Simulation summary

HSE06@PBE gives Bi2Mg2Ba in #164 a calculated smallest direct gap of 1.170 eV.
WC gives α-TeO2 in P41212 (-3.6% uniaxial strain along [110]) a hole mass (harmonic mean over directions) of 1.799 m_e, an energy relative to the unstrained cell of 7.683 meV/atom and a uniaxial stress, positive in tension of -4.960 GPa.